First-principles data

Formula & Symmetry & Functional & CBM effective mass [m0] \\
\hline
cubic ZrAuAl & F$\bar{4}$3m, no. 216 & DFT (PBEsol) & 0.30 \\
MgCd2HgTe4 & P3m1 & r2SCAN meta-GGA & 0.08 \\